At the transition-state theory on HSE06-D3(BJ)//r²SCAN+rVV10 with a ωB97M-V cluster correction level, the etch step (*O)3SiF + COF2(g) → (*O)2SiF2 + *OCOF (COF2 breaking the Si-O back bond) on amorphous SiO2 with 4.1 F per nm² (at the Si that starts bonded to F at 1.56, O at 1.61, O at 1.62 and O at 1.64 Å, whose 1.64 Å bond breaks, 1.45 nm² cell) (remark: r2SCAN+rVV10 missed its lab check on barriers; one patch of a glass that a learned potential made; one site of one small amorphous model; the surface is metastable, as it has a lower form) shows a log10 of the rate of passage through the TS in s⁻¹ per free site from the gas-phase reactant at 1 Torr and 25 °C of -27.4, a log10 of the rate of passage through the TS in s⁻¹ per free site from the gas-phase reactant at 1 Torr and 250 °C of -15.4, a log10 of the rate of passage through the TS in s⁻¹ per free site from the gas-phase reactant at 1 Torr and 600 °C of -8.8, a common logarithm of the rate coefficient in s⁻¹ for crossing the barrier from the adsorbed state at 25 °C of -21.0, a common logarithm of the rate coefficient in s⁻¹ for crossing the barrier from the adsorbed state at 250 °C of -7.1 and a common logarithm of the rate coefficient in s⁻¹ for crossing the barrier from the adsorbed state at 600 °C of 0.3. At the r²SCAN level, the arsenic dangling bond with two Ga back-bond neighbors near the interface between Al2O3 and As-terminated GaAs(001) (0.7 Å into the GaAs from interface 1, the upper As-terminated (001) face of GaAs against Al2O3, total charge +1, reaction: As-H + H in a bond of the channel → bare As + H2) (remark: one path at one site in one model; the bonds that change differ from those named; only one step of a longer route, starting from an intermediate; a lower spin state wasn't relaxed; only H's modes are counted, with one too many at the saddle; not checked against measurements) shows a zero-point energy contribution to the forward reaction barrier for hydrogen (¹H) of -0.110 eV, a ZPE(TS) − ZPE(initial state), D isotope of -0.078 eV, a zero-point energy correction to the reverse barrier for hydrogen of -0.044 eV, a ΔZPE‡_rev (D) of -0.031 eV, a zero-point energy contribution to ΔE of reaction, with hydrogen of -0.066 eV and a ΔZPE of reaction for D of -0.047 eV. At the rev-vdW-DF2 level, the reaction Ru(EtCp)(dmpd)* → Ru(EtCp)* + dmpd* on Ru(0001) precovered with 7.5 NH per nm² (1.59 nm² cell, dmpd: 2,4-dimethylpentadienyl) (remark: this method missed its lab check on clean surfaces' barriers; the layer has a lower arrangement that the search missed; DFT didn't follow the whole path; it binds differently on the clean surface; the clean surface's value is doubtful) shows a ΔE_TS relative to the clean surface (gas-phase reference for both) of 1.74 eV. According to rev-vdW-DF2//r²SCAN+rVV10, the reaction Fe(CO)5 → Fe(CO)4* + CO (neutral ligand's displacement) on hydroxylated (0001) surface of α-Al2O3 with a bridging OH density of 15.3 nm⁻² (A = 1.37 nm² per surface cell) (remark: not checked against measurements) has an energy barrier measured from the adsorbed state of 1.76 eV, a relative energy of the transition state (zero = separated reactants) of 1.29 eV, an E_a,rev (from adsorbed products) of 0.74 eV and an overall activation energy, largest rise from any state to a later one, with desorption included of 1.76 eV. According to PBEsol ΔSCF on r²SCAN+rVV10 geometries, an F atom (bonded to Hf of the surface) of reacted SF4 (split into F3S (on Hf and O) and F (on Hf)) on clean (-111)-oriented monoclinic HfO2 surface (surface concentration Γ = 0.76 nm⁻²) (remark: not checked against measurements; other products may be lower) has an E_B(F 1s) minus mean E_B of the 4 F bonded to S in gaseous SF4 of -4.52 eV. At the HSE06 ΔSCF on r²SCAN+rVV10 geometries level, an O atom (in CH2O; bonded to C, and to Si of the surface) of reacted HCHO (inserted into a surface Si-Si bond) on chlorine-passivated Si(100)-2×1 surface with a single Cl on every dimer atom (surface concentration Γ = 0.85 nm⁻²) (remark: other products may be lower) shows an E_B(O 1s) (adsorbate-free surface E_vac = 0, calibrated to one experimental line) of 537.35 eV. According to HSE06 (relaxed in HSE06), substitutional F at the O site in a-InGaZnO with In:Ga:Zn = 5:1:3 (O site coordinated by one Ga (1.92 Å), one Zn (2.14 Å) and two In (2.26, 2.28 Å) in the pristine host) (remark: a learned potential made the glass; not checked against measurements; one site in one model) has a Fermi level, counted upwards from the conduction band minimum, at which the ion takes two electrons and parts into a neutral O vacancy and a distant ion (charge +1) of 0.90 eV. According to r²SCAN, a substitutional W impurity at the Zr site in ordered Hf0.5Zr0.5O2 [No. 65] (remark: the spin is unsure) has a m_loc(W), q = -3, PAW-sphere projection of 0.94 μB. According to HSE06 on r²SCAN geometries, an In atom (with a share of the trapped electrons; neighbours O at 2.15, 2.26 and 2.31 Å; nearest metal Ga at 2.86 Å; 1.5 Å from the defect) at an O vacancy (charge 0; the missing O was bonded to 1 In and 2 Ga; nearest metals In at 1.5 Å, Ga at 1.9 Å, In at 3.2 Å, Ga at 3.2 Å and Ga at 3.4 Å) in amorphous In-Ga oxide (In:Ga = 2:1) (remark: such values missed their lab check, which had only other elements; a learned potential made the glass; includes a lasting rearrangement of the glass; the sign means little, as η is near 1) has a C_Q(¹¹⁵In) of 387 MHz and a quadrupolar asymmetry parameter η_Q of 0.89. At the r²SCAN level, Mo at the Σ9 (221)[1-10] symmetric tilt grain boundary in fcc Ir (1.13 solute atoms per nm²) (remark: this method missed its lab check) shows a solute segregation energy from its most stable site in bulk Ir to the most favourable segregation site (negative for exothermic segregation) of -0.20 eV. According to r²SCAN ΔSCF on r²SCAN+rVV10 geometries, a surface Zr atom (bonded to 6 O; 1.8 Å below the adsorbate-free surface's top heavy atom) beside intact adsorbed Ta(NMe2)5 on hydroxylated monoclinic ZrO2(-111), with 4.5 bridging OH per nm² (coverage 0.75 per nm²) (remark: its lab check passed, but had no case like this; at best metastable, as a reacted form is lower; a bond of the surface opens; less sure for a transition metal in a compound) has a ΔBE_initial(Zr 3d5/2) vs. substrate peak of 0.04 eV. According to r²SCAN+rVV10, the etch step *NiCl + *Cl → NiCl2(g) (the Ni is an adatom, and takes Cl from the terrace) on (111) surface of nickel carrying 4.8 Cl per nm² on the terrace (surface area of 0.83 nm² per cell) (remark: not checked against measurements; the open-shell product is less sure) has an E_des(product) of 2.82 eV and a product desorption energy, starting from its lowest-energy adsorption mode found of 3.09 eV. At the r²SCAN level, a Zn atom (bonded to 4 O; 2.42 Å from the defect) at interstitial H (charge +1; as a hydroxyl; nearest metals Zn at 2.3 Å, Zn at 2.4 Å, In at 2.7 Å, Zn at 2.9 Å and In at 2.9 Å) in amorphous In-Zn oxide (In:Zn = 2:1) (remark: such values missed their lab check; a learned potential made the glass) shows a C_Q (e²qQ/h) of ⁶⁷Zn of 31.9 MHz and a quadrupolar asymmetry parameter η_Q of 0.30.